r2SCAN meta-GGA predicts that the (111) spinel Y2ZnSe4 surface has a γ_surf of 0.6 J/m². r2SCAN meta-GGA gives orthorhombic Cs2ZnZrSe4 (space group Fddd) a crystallographic density D_x of 4.17 g cm⁻³, a ΔE vs. competing phases of 25 meV/atom and a cohesive energy (E_coh) of 3.75 eV per atom. r2SCAN meta-GGA gives orthorhombic GdNiGe (space group Pnma) a formation enthalpy of -0.8 eV per atom. r2SCAN+rVV10 gives the (010) orthorhombic CdZn4Se4S surface (space group Imm2) a semilocal EA of 4.30 eV and a semilocal IP of 6.05 eV.